Calculated properties

formula  space group  system  method  result
MgRh2CoC  P4/mmm  -  GGA-PBEsol  elastic stiffness constant C13 112.8 GPa; elastic stiffness constant C33 355.6 GPa; elastic stiffness constant C44 92.54 GPa; largest local spin magnetic moment μ_spin 0.638 Bohr magnetons; Poisson's ratio from the Hill-averaged bulk and shear moduli 0.277; longitudinal wave speed c_L in a polycrystal 6.605 km s⁻¹
ordered Mg0.25Cd0.25Hg0.5Te  I-42m, #121  -  r2SCAN meta-GGA  elastic stiffness constant C13 33.95 GPa; elastic stiffness constant C33 49.70 GPa; elastic stiffness constant C44 19.54 GPa; Poisson's ratio from the Hill-averaged bulk and shear moduli 0.344; longitudinal wave speed c_L in a polycrystal 3.051 km s⁻¹; polycrystalline transverse sound velocity 1.489 km s⁻¹
SrLa2Te2F4  I4/mmm, #139  -  r2SCAN meta-GGA  elastic stiffness constant C13 51.10 GPa; elastic stiffness constant C33 89.05 GPa; elastic stiffness constant C44 42.20 GPa; Poisson's ratio from the Hill-averaged bulk and shear moduli 0.269; longitudinal wave speed c_L in a polycrystal 4.497 km s⁻¹; polycrystalline transverse sound velocity 2.529 km s⁻¹
bismuth copper oxide (BiCuO2)  R-3m, #166  -  GGA-PBEsol  elastic stiffness constant C13 97.26 GPa; elastic stiffness constant C33 200.7 GPa; elastic stiffness constant C44 8.19 GPa; Poisson's ratio from the Hill-averaged bulk and shear moduli 0.416; longitudinal wave speed c_L in a polycrystal 4.227 km s⁻¹; polycrystalline transverse sound velocity 1.605 km s⁻¹
Mg-Ta-Co compound MgTaCo6  P4/mmm, #123  -  r2SCAN meta-GGA  elastic stiffness constant C13 144.6 GPa; elastic stiffness constant C33 236.3 GPa; elastic stiffness constant C44 133.2 GPa; largest local spin magnetic moment μ_spin 1.611 Bohr magnetons; Poisson's ratio from the Hill-averaged bulk and shear moduli 0.314; longitudinal wave speed c_L in a polycrystal 5.429 km s⁻¹
La2Se2HF  P-6m2, #187  -  GGA-PBEsol  elastic stiffness constant C13 46.41 GPa; elastic stiffness constant C33 119.7 GPa; elastic stiffness constant C44 51.20 GPa; Poisson's ratio from the Hill-averaged bulk and shear moduli 0.252; longitudinal wave speed c_L in a polycrystal 4.823 km s⁻¹; polycrystalline transverse sound velocity 2.776 km s⁻¹
VRuPd2  P4/mmm  -  GGA-PBEsol  elastic stiffness constant C13 184.9 GPa; elastic stiffness constant C33 383.7 GPa; elastic stiffness constant C44 163.9 GPa; Poisson's ratio from the Hill-averaged bulk and shear moduli 0.284; longitudinal wave speed c_L in a polycrystal 6.182 km s⁻¹; polycrystalline transverse sound velocity 3.396 km s⁻¹
titanium selenide (TiSe)  P-6m2, #187  in the unit cell of ZrSe  GGA-PBEsol  elastic stiffness constant C13 22.92 GPa; elastic stiffness constant C33 150.5 GPa; elastic stiffness constant C44 66.68 GPa; Poisson's ratio from the Hill-averaged bulk and shear moduli 0.127; longitudinal wave speed c_L in a polycrystal 4.912 km s⁻¹; polycrystalline transverse sound velocity 3.212 km s⁻¹